Calculations on tetragonal KLiZnTe$_2$ (potassium lithium zinc telluride) [I$\bar{4}$m2] with r²SCAN yield a theoretical band gap of 2.03 eV.